Simulation summary

gaseous [Be(NEt2)2]2 by PBE0-D3(BJ) → d_min(Be-N), central atom to ligand 1.538 Å, largest Be-N separation between central Be and a ligand N 1.703 Å, intrinsic atomic orbital charge on the central Be 1.54 e, atoms-in-molecules (AIM) charge of the central Be atom 1.69 e, r(M···M) between the two central atoms 2.202 Å